Simulation summary

BaSr2Zn3O6 (barium strontium zinc oxide) (#5), at a pressure of 4.5 GPa | BEEF-vdW | computed band gap 2.45 eV
LaAuAl5 (P4/mmm) | LDA | computed band gap 0.00 eV
V2Pt3Zn intermetallic (#123), uniaxial [001] strain of +0.75% | HSE06 | computed band gap 0.00 eV
Ga4NP2As (#160) | MGGAC | computed band gap 0.00 eV